DFT results

| Crystal | Space group | Case | Method | Remark | Result |
|---|---|---|---|---|---|
| Ba6IrPtAu2 | R3 | neutral vacant barium site (Va_Ba) (site 1 of 2), 30 atoms per supercell | DFT (PBEsol) | - | average DOS within approximately ±0.4 eV of the Fermi level 0.639 states/eV per atom |
| Pd5SnGe | P4/mmm | neutral vacant palladium site (Va_Pd) (12-fold site), 28 atoms per supercell | BEEF-vdW | - | average DOS within approximately ±0.4 eV of the Fermi level 0.262 states/eV per atom |
| AgCu2 | C2/m | - | DFT (PBEsol) | - | average DOS within approximately ±0.4 eV of the Fermi level 0.300 states/eV per atom |
| Ru2Al3 | I4/mmm | arsenic-on-aluminum substitution (As_Al) (next to 6 Al and 8 Ru), with 6.67% arsenic | r2SCAN+SOC | - | average DOS within approximately ±0.4 eV of the Fermi level 0.215 states/eV per atom |
| Sr2CuO3 (distrontium cuprate) | Immm | bismuth-on-copper substitution (Bi_Cu), 1 of 5 replaced | r2SCAN+SOC | doubtful: the average over energy may be far from the value at the Fermi level itself, and can even change the other way | average DOS within approximately ±0.4 eV of the Fermi level 0.149 states/eV per atom |
| Ba3CaSr4Cd8 | R3m | - | SOGGA11 | - | average DOS within approximately ±0.4 eV of the Fermi level 0.880 states/eV per atom |
| La2RhIn8 | P4/mmm | - | rev-vdW-DF2 | doubtful: the average over energy may be far from the value at the Fermi level itself, and can even change the other way | average DOS within approximately ±0.4 eV of the Fermi level 0.412 states/eV per atom |
| ZrTaSi | P-62m | - | DFT (PBEsol) | - | average DOS within approximately ±0.4 eV of the Fermi level 0.770 states/eV per atom |
| ScTiSi | P4/nmm | V substituting for Ti, 1 in 8 | OFR2 | - | average DOS within approximately ±0.4 eV of the Fermi level 0.844 states/eV per atom |
| TiF | - | sheet | r2SCAN+SOC | - | average DOS within approximately ±0.4 eV of the Fermi level 0.407 states/eV per atom |
| Pd2Sn | Pnma | cobalt-on-tin substitution (Co_Sn), 1 of 8 replaced | HSE06 hybrid DFT | - | average DOS within approximately ±0.4 eV of the Fermi level 0.252 states/eV per atom; spin polarization near EF -3.24 %; cell spin magnetic moment 2.794 μB; maximum atom-resolved spin moment 2.607 μB |
| La9In3C2 | P-3m1 | neutral vacant lanthanum site (Va_La) (14-fold site), 28 atoms per supercell | r2SCAN+SOC | - | average DOS within approximately ±0.4 eV of the Fermi level 0.761 states/eV per atom |
| W3AgRh8 | P1 | short dopant–dopant distance | r2SCAN+SOC | - | average DOS within approximately ±0.4 eV of the Fermi level 0.683 states/eV per atom |
| RuNi4Al5 | P4/mmm | cadmium-on-aluminum substitution (Cd_Al) (site 3 of 3), 1 of 20 replaced | HSE12s | - | average DOS within approximately ±0.4 eV of the Fermi level 0.307 states/eV per atom |
| Pd5S2 | P-1 | manganese-on-palladium substitution (Mn_Pd) (10-fold site), 1 of 20 replaced | r2SCAN+rVV10 | doubtful: the average over energy may be far from the value at the Fermi level itself, and can even change the other way | average DOS within approximately ±0.4 eV of the Fermi level 0.527 states/eV per atom |
| D022 vanadium trialuminide | - | titanium-on-aluminum substitution (Ti_Al) (site 2 of 2), 1 of 27 replaced | DFT (PBEsol) | - | average DOS within approximately ±0.4 eV of the Fermi level 0.385 states/eV per atom |